Simulation summary

Crystal	Space group	System	Theory	Result
Ni6CoSb	P-6m2	-	SevenNet-l3i5 (machine-learned potential)	lowest q = 0 optical phonon frequency ν_opt (minus sign if imaginary) 98.90 1/cm
RhCuAl3	I4mm	-	DFT (PBEsol)	lowest q = 0 optical phonon frequency ν_opt (minus sign if imaginary) 102.2 1/cm
MgTl2S4	R-3m	-	HSE06+D3(BJ)	lowest q = 0 optical phonon frequency ν_opt (minus sign if imaginary) 23.36 1/cm
AlB4N5	Imm2	-	DFT (r2SCAN)	lowest q = 0 optical phonon frequency ν_opt (minus sign if imaginary) 307.1 1/cm; direction-averaged lattice contribution to the thermal conductivity at 300 K 188.6 W/(m K); lattice thermal conductivity (κ_xx + κ_yy + κ_zz)/3 at 300 K with one isotope per element 215.9 W/(m K)
Pd5InGe	P4/mmm	-	MACE-MPA-0 (machine-learned potential)	lowest q = 0 optical phonon frequency ν_opt (minus sign if imaginary) 80.43 1/cm
Mg2BN2I	C2/c	-	DFT (PBEsol)	lowest q = 0 optical phonon frequency ν_opt (minus sign if imaginary) 56.39 1/cm; one-third of the trace of the high-frequency dielectric tensor 4.442; orientationally averaged refractive index in the long-wavelength limit 2.107
Ta3Mo3Sb2	R32	-	PET-OMat-S (machine-learned potential)	lowest q = 0 optical phonon frequency ν_opt (minus sign if imaginary) 97.96 1/cm
YPd2Al3	P6/mmm	-1.5% biaxial strain in the (10-10) plane	hybrid DFT (HSE06)	lowest q = 0 optical phonon frequency ν_opt (minus sign if imaginary) 129.2 1/cm